* orthorhombic Ba₂LaCu₃O₇ (La-123) (Pmmm), biaxially strained by -1% in the (001) plane: PET-MAD-S 1.6 (machine-learned potential) elastic strain energy 2.341 meV per atom, half-trace of the in-plane stress tensor (compression negative) -2.844 GPa
* rhombohedral Ga₃InO₆ (R3), under biaxial strain of +3% in the (0001) plane, other dimensions fixed: GFN1-xTB (tight binding) elastic strain energy 18.25 meV per atom, half-trace of the in-plane stress tensor (compression negative) 8.097 GPa
* rhombohedral ZnHgSSe (R3m), under biaxial strain of +3% in the (0001) plane, other dimensions fixed: DFT (PBEsol) elastic strain energy 16.36 meV per atom, half-trace of the in-plane stress tensor (compression negative) 3.709 GPa
* double perovskite TiLa₂MgO₆, sheared by +0.75% between the [010] and [100] axes: DFT-LDA elastic strain energy 0.186 meV per atom, shearing stress 0.671 GPa
* R8 Si (R-3), +1% biaxial strain in the (0001) plane: DFT (PBEsol) elastic strain energy 2.142 meV per atom, half-trace of the in-plane stress tensor (compression negative) 1.977 GPa
* Li2NbAsO6 (R3), +3% uniaxial strain along [0001]: DFT (PBEsol) elastic strain energy 2.652 meV per atom, σ (uniaxial, tension positive) 3.174 GPa
* TiCoNiSi6 (I4mm), +1.5% uniaxial strain along [100]: CHGNet 0.3.0 (machine-learned potential) elastic strain energy 0.913 meV per atom, σ (uniaxial, tension positive) 1.348 GPa
* orthorhombic NbBiTe₄ (Imma), under biaxial strain of +1% in the (010) plane, other dimensions fixed: PET-OMAD-S (machine-learned potential) elastic strain energy 1.025 meV per atom, half-trace of the in-plane stress tensor (compression negative) 0.483 GPa